Computed values

[r2SCAN] the Σ3 (55-7)/(-1-13)[1-10] asymmetric tilt grain boundary in fcc Cu: shortest Cu-Cu contact = 2.39 Å